First-principles data

Q: What does DFT (LDA) give for (Zn, W)-codoped w-AlN with Zn on 25% and W on 8.33% of cation sites (stress-free, one quasi-random Al32Zn12W4N48 cell) (remark: not checked against measurements)?
A: The lattice parameter a is 3.148 Å and the unit-cell parameter c is 5.041 Å.

Q: What does DFT-PBEsol give for wurtzite Al0.83Sc0.17N doped with 4.17% Y on the cation sites (stress-free, one quasi-random Al38Sc8Y2N48 cell) (remark: not checked against measurements)?
A: The lattice parameter a is 3.215 Å and the unit-cell parameter c is 5.028 Å.

Task: estimate the DFT-PBEsol result for Mg/Ti co-substituted AlN in the layered hexagonal phase, kept flat, with cation-site fractions of 25% and 25%, respectively (stress-free, one quasi-random Al24Mg12Ti12N48 cell) (remark: not checked against measurements).
Answer: lattice parameter a 3.413 Å and unit-cell parameter c 4.201 Å

Q: What does DFT (r2SCAN) give for wurtzite Al0.75Sc0.25N with B on 8.33% of the cation sites ((0001) film at +3% biaxial strain, one quasi-random Al32Sc12B4N48 cell) (remark: not checked against measurements)?
A: The lattice parameter a is 3.306 Å and the unit-cell parameter c is 4.809 Å.

Q: What does DFT-PBEsol give for sphalerite-type GaN with Sr and Zr occupying 16.7% and 16.7% of the cation sublattice, respectively (stress-free, one quasi-random Ga32Sr8Zr8N48 cell) (remark: not checked against measurements)?
A: The lattice parameter a is 4.736 Å.

Task: estimate the DFT (r2SCAN) result for AlN:Sc (41.7 cat%), layered hexagonal structure with the layers fixed flat (clamped to the wurtzite phase's (0001) plane at -1% biaxial strain, one quasi-random Al28Sc20N48 cell) (remark: not checked against measurements).
Answer: lattice parameter a 3.274 Å and unit-cell parameter c 4.555 Å

Q: What does hybrid DFT (HSE06) give for anion-doped polar o-Hf0.5Zr0.5O2 with 6.25% of the anion sites occupied by N and 3.12% of the O sites vacant as charge compensation (stress-free, one quasi-random Hf16Zr16O58N4 cell) (remark: not checked against measurements)?
A: The lattice parameter a is 5.217 Å, the b is 5.068 Å and the unit-cell parameter c is 5.086 Å.

Q: What does r2SCAN+rVV10 give for HfO2 (polar orthorhombic, No. 29) doped with Nb on 12.5% of cation sites and N on 6.25% of anion sites (stress-free, one quasi-random Hf28Nb4O60N4 cell) (remark: not checked against measurements)?
A: The lattice parameter a is 5.224 Å, the b is 5.001 Å and the unit-cell parameter c is 5.038 Å.

Task: estimate the DFT (LDA) result for Pca2₁ ZrO2 with 12.5% Cr on cation sites, compensated by vacancies on 3.12% of O sites (stress-free, one quasi-random Zr28Cr4O62 cell) (remark: not checked against measurements).
Answer: lattice parameter a 5.175 Å, b 4.983 Å and unit-cell parameter c 5.023 Å

Q: What does DFT-PBEsol give for TiO2 (structure type: anatase) ((101) film at +1% biaxial strain, space group C2/m, the ideal anatase cell's axes) (remark: not checked against measurements)?
A: The lattice parameter a is 3.745 Å, the lattice constant b is 3.807 Å, the c-axis length is 9.622 Å, the cell volume divided by the number of formula units is 34.30 Å³ and the maximum angular distortion of the unit cell from 90° is 0.8 deg.

Task: estimate the DFT (r2SCAN) result for wurtzite AlN doped with 16.7% La on the cation sites (stress-free, one quasi-random Al40La8N48 cell) (remark: not checked against measurements).
Answer: lattice parameter a 3.251 Å and unit-cell parameter c 5.200 Å

Q: What does DFT (LDA) give for AlN:Sc (33.3 cat%), layered hexagonal structure with the layers fixed flat (clamped to the wurtzite phase's (0001) plane at 0% biaxial strain, one quasi-random Al32Sc16N48 cell) (remark: not checked against measurements)?
A: The lattice parameter a is 3.246 Å and the unit-cell parameter c is 4.406 Å.

Q: What does r2SCAN+rVV10 give for Pca2₁ Hf0.5Zr0.5O2 with 3.12% Ba on cation sites, compensated by vacancies on 1.56% of O sites ((001) film at -1% biaxial strain, one quasi-random Zr16Hf15BaO63 cell) (remark: not checked against measurements)?
A: The lattice parameter a is 5.219 Å, the b is 4.992 Å and the unit-cell parameter c is 5.123 Å.

Task: estimate the DFT (r2SCAN) result for rubidium graphite (RbC8) (space group #70) (axes a < b < c).
Answer: lattice parameter a 4.950 Å, lattice constant b 8.574 Å and c-axis length 22.600 Å
Experimentally, it has a = 4.94, c = 22.73 Å (KC8 type, on the paper's own axes).

Q: What does DFT (LDA) give for layered hexagonal (held flat) AlN with In on 8.33% of the cation sites (clamped to the wurtzite phase's (0001) plane at -2% biaxial strain, one quasi-random Al44In4N48 cell) (remark: not checked against measurements)?
A: The lattice parameter a is 3.059 Å and the unit-cell parameter c is 4.601 Å.

Q: What does r2SCAN+rVV10 give for rock salt Al0.67Sc0.33N with compensating vacancies on 2.08% of the cation sites and compensating vacancies on 2.08% of the N sites (stress-free, one quasi-random Al31Sc16N47 cell)?
A: The lattice parameter a is 4.224 Å.